Calculated properties

Compound	Symmetry	System	Theory	Distance between the Ni-Al neighbours that the load stretches most (at 0% mean linear strain) [Å]	Distance between the Ni-Al neighbours that the load stretches most (at 0.8% mean linear strain) [Å]	Distance between the Ni-Al neighbours that the load stretches most (at 2% mean linear strain) [Å]	Distance between the Ni-Al neighbours that the load stretches most (at 4% mean linear strain) [Å]	Distance between the Ni-Al neighbours that the load stretches most (at 6% mean linear strain) [Å]	Distance between the Ni-Al neighbours that the load stretches most (at 8% mean linear strain) [Å]
NiAl	Pm-3m, No. 221	in hydrostatic tension	r2SCAN	2.477	2.497	2.527	2.576	2.626	2.675